First-principles data

Crystal, Symmetry, System, Functional, VBM depth below vacuum [eV]
Rb3AuPb4, Pmmn, "(110) surface, ending in half a plane of Rb over Rb and Pb, from the bulk band edges", HSE06, 2.46